Computed values

According to HSE06-D3//r2SCAN+rVV10, RuO4 adsorbed on bare In0.5Ga0.5As(110) (coverage 0.69 per nm², intact) (remark: the same calculation in r2SCAN+rVV10 missed its lab check; the alloy is an ordered stand-in; a bond of the surface opens) has a binding energy to the surface (negative if bound) of -3.49 eV.
At the rev-vdW-DF2 level, SiH3Cl* on Ni/Si-terminated NiSi(111) precovered with 2.6 PF3/nm² (slab cell with a surface area of 1.16 nm²) (remark: this method missed its lab check on clean surfaces; an adsorbed state may be short-lived) shows a ΔE_ads (negative for stable adsorption) of -0.35 eV and an adsorption energy difference from the bare surface (positive if weaker) of 0.00 eV.
At the ωB97M-V//r2SCAN+rVV10 level, Ti(OiPr)4 adsorbed on bare wurtzite ZnO(10-10) (0.54 intact molecules per nm²) (remark: not checked against measurements) shows a binding energy to the surface (negative if bound) of -3.77 eV.
According to r2SCAN+rVV10, (CH3)3SiCl adsorbed on the clean TiC(100) surface (0.82 intact molecules per nm²) (remark: this method missed its lab check; at best metastable, as a reacted form is lower in r2SCAN+rVV10) has a binding energy to the surface (negative if bound) of -0.63 eV.
At the rev-vdW-DF2 level, AlCpI2 adsorbed on Al-terminated Ni2Al3(10-11) (remark: this method missed its lab check; an adsorbate's ring lies on the surface, and has nearly left its metal; some starts fell apart, so it may be short-lived) shows a ΔE_ads (negative for stable adsorption) of -2.82 eV and a ΔE_f [Al(s), CH4(g), HI(g), H2(g) reference] of 1.06 eV.
According to optB88-vdW//rev-vdW-DF2, CoCl2 adsorbed on the mixed cobalt/silicon-terminated (100) face of CoSi already carrying 20.5 cobalt adatoms per square nanometer (slab cell with a surface area of 1.17 nm²) (remark: the same calculation in rev-vdW-DF2 missed its lab check on clean surfaces; it may split as it lands) has a ΔE_ads (negative for stable adsorption) of -4.28 eV and an adsorption energy difference from the bare surface (positive if weaker) of -0.43 eV.
At the ωB97M-V//r2SCAN+rVV10 level, NH2 on GaN(0001) with 0.75 F per top Ga atom (0.95 intact molecules per nm²) (remark: not checked against measurements; the slab has an unscreened polarization field; a bond of the surface opens) shows a binding energy to the surface (negative if bound) of -2.02 eV.
At the optB88-vdW//rev-vdW-DF2 level, Rh(EtCp)(cod) adsorbed on Rh(111) precovered with 5.7 NH per nm² (1.57 nm² cell, cod: 1,5-cyclooctadiene) (remark: the same calculation in rev-vdW-DF2 missed its lab check on clean surfaces) shows a ΔE_ads (negative for stable adsorption) of -1.24 eV.
According to r2SCAN+rVV10, Ti(OiPr)4 adsorbed on fluorinated bixbyite Y2O3(111), with 3.1 bridging F per nm² (0.52 intact molecules per nm²) (remark: not checked against measurements) has a binding energy to the surface (negative if bound) of -3.30 eV.
According to RPBE//rev-vdW-DF2, Mo((CH3)3CN)2(N(CH3)2)2 adsorbed on Mo(110) precovered with 2.3 (CH3)3CN per nm² (1.75 nm² cell) (remark: the same calculation in rev-vdW-DF2 missed its lab check on clean surfaces) has a ΔE_ads (negative for stable adsorption) of 3.62 eV and an adsorption energy difference from the bare surface (positive if weaker) of 4.05 eV.
At the r2SCAN+rVV10//rev-vdW-DF2 level, SiH3N(CH3)2 adsorbed on Si-terminated PtSi(011) (axes b < a < c) precovered with 3.8 PF3 per nm² (slab cell with a surface area of 1.58 nm²) (remark: the same calculation in rev-vdW-DF2 missed its lab check on clean surfaces; the layer rearranges into a lower form than its reference) shows a ΔE_ads (negative for stable adsorption) of -1.65 eV and an adsorption energy difference from the bare surface (positive if weaker) of -0.02 eV.
At the RPBE//rev-vdW-DF2 level, Cu(Me-amd) adsorbed on Al-terminated θ-CuAl2(001) precovered with 16.4 H per nm² (1.46 nm² cell, Me-amd: N,N'-dimethylacetamidinate) (remark: the same calculation in rev-vdW-DF2 missed its lab check on clean surfaces; the surface itself rearranges; the layer rearranges into a higher form than its reference, and a lower one may exist; an adsorbed state may be short-lived; it may split as it lands; the search may have missed a lower arrangement of the layer; may include a further rebuilding of the surface) shows a ΔE_ads (negative for stable adsorption) of -2.58 eV and an adsorption energy difference from the bare surface (positive if weaker) of 0.83 eV.